DFT results

- Cu1 Na1 O3 Ti1 [#62]: r2SCAN volume per atom 12 A^3/atom
- C3 Cr4 In3 Sc2 [#15]: r2SCAN distance between the nearest chromium and carbon atoms 2.03 Å, distance between the nearest scandium and carbon atoms 2.26 Å, In–In nearest-neighbor distance 2.89 Å
- Co1 Ir2 [#164]: r2SCAN optical reflectivity R at 450 nm 69 %, optical reflectivity R at 550 nm 72 %, optical reflectivity R at 633 nm 78 %, optical reflectivity R at 650 nm 79 %
- Fe6 Pd5 Pt1 [#71]: r2SCAN ρλ along the worst axis 10.3 ×10⁻¹⁶ Ω m², spin polarisation of the current 45 %
- Y2RuGe2 [P4/mbm]: r2SCAN Ge–Ge nearest-neighbor distance 2.57 Å, distance between the nearest ruthenium and germanium atoms 2.66 Å, distance between the nearest yttrium and germanium atoms 2.83 Å
- Mn1 Ni2 S4 [#74]: r2SCAN density of states at the Fermi level 0.38 per eV per atom
- Y2AuO4 [I4/mmm]: r2SCAN optical absorption per unit volume of a small spherical particle in water between 400 and 700 nm 4.4 μm²/μm³, optical absorption per unit volume of a small spherical particle in water between 700 and 1350 nm 32 μm²/μm³
- Au1 Ir1 Zn1 [#129]: r2SCAN density of states at the Fermi level with spin-orbit coupling 0.57 per eV per atom